Simulation summary

Task: estimate the PBEsol result for ordered Sr0.25Ca0.75Mg in P4/mmm, tetragonal.
Answer: formation energy -0.08 eV/atom